Simulation summary

Tl<sub>2</sub>VCS (space group P-6m2) | DFT (PBEsol) | lowest optical-branch frequency at the BZ center (negative for an imaginary mode) 34.66 1/cm